First-principles data

With r²SCAN+rVV10, we obtain for hexagonal Be4 Ge1 Te5 (P6<sub>3</sub>mc) a ΔH<sub>f</sub> of -0.3 eV atom⁻¹. With DFT (r2SCAN), we obtain for tetragonal SrN<sub>4</sub> (strontium nitride) (I4/mmm) a ΔH<sub>f</sub> of -0.3 eV atom⁻¹. With r²SCAN+rVV10, we obtain for monoclinic Cd1 Cs2 Ge1 Se4 (C2/c) a ΔH<sub>f</sub> of -1.0 eV atom⁻¹. Calculations on Fe5Ti2WO12 (P1) with r²SCAN+U yield a ΔH<sub>f</sub> of -2.2 eV atom⁻¹.